Computed values

| formula | system | method | mean bond length from Al to F [Å] | mean bond length from Al to hydroxide [Å] | mean bond length from Al to water [Å] | number of hydrogen bonds donated to the outer waters | number of hydrogen bonds accepted from the outer waters |
|---|---|---|---|---|---|---|---|
| aqueous [AlF3(OH)(H2O)]⁻ | trigonal bipyramidal, singlet | B3LYP-D4/C-PCM with 12 explicit outer waters | 1.774 | 1.790 | 1.936 | 2 | 7 |